Simulation summary

| crystal | space group | theory | remark | result |
|---|---|---|---|---|
| GaP(001) with an Y overlayer | - | r2SCAN with HSE06 band edges | this method failed a lab check: a barrier's change between two contacts on one III–V crystal; this method failed a lab check: a barrier's change between two nitrides or other such compounds on Si or Ge | electron barrier 0.790 eV; hole barrier 1.44 eV |
| Fm-3m SrO(100) on P-3m1 SrMg2N2(0001), fit 2 | - | r2SCAN+rVV10 | - | work of separation 0.711 J/m²; shortest distance across 2.00 Å; interface dipole -1.21 eV |
| Mo(110) on W2C(101) (ζ-Fe2N structure) | - | r2SCAN+rVV10 | - | work of separation 4.81 J/m²; work of adhesion (at most twice the metal's surface energy) 4.81 J/m²; contact angle 64.7 degrees; spacing 1.57 Å |
| Y6WO12(11-20) [R-3]/WS2(0001) [P6_3/mmc] | - | r2SCAN+rVV10 with HSE06 band edges | - | valence offset (film less substrate) -0.116 eV; conduction offset (film less substrate) 2.80 eV |
| NaSbO3/AgTaO3 on LaGaO3(001) | - | a dielectric-dependent hybrid+SOC | - | hole barrier from the first layer into the second -1.36 eV; calculated first layer's gap 3.39 eV; calculated second layer's gap 3.27 eV |
| film of Pt(111) [Fm-3m] on P2O5(100) [Pnma] | - | r2SCAN+rVV10 | this method failed a lab check: work of separation | work of separation 0.242 J/m² |
| Pm-3m KMgF3(110) on P213 ZrOS(110) | - | r2SCAN+rVV10 with HSE06 band edges | - | valence offset (film less substrate) -4.52 eV; conduction offset (film less substrate) 1.79 eV |
| interface of In0.125Al0.3125Ga0.5625As with ZnSe0.8125Te0.1875, (110) orientation, at the in-plane lattice constant of Ge | - | HSE06+SOC | - | hole barrier from the first layer into the second 0.506 eV; calculated first layer's gap 1.58 eV; calculated second layer's gap 2.02 eV |
| P63/mmc Ti3Al(10-10) on P-31m BaSb2O6(11-20) | - | r2SCAN+rVV10 | this method failed a lab check: work of separation | work of separation 4.51 J/m² |
| ML MoTe2 contacted by Co(10-10) | - | r2SCAN+rVV10 with HSE06 band edges | this method failed a lab check: a barrier's change between two contacts, against spectra | electron barrier 0.587 eV; hole barrier 0.789 eV |
| interface of Al0.375Ga0.625N with In0.375Ga0.625N, (0001) orientation, at the in-plane lattice constant of In0.125Ga0.875N | - | HSE06+SOC | - | electron barrier from the first layer into the second -1.28 eV; calculated first layer's gap 3.64 eV; calculated second layer's gap 1.87 eV |
| PrCdGa | P-62m, No. 189 | DFT (r2SCAN) | - | bulk modulus 66 GPa |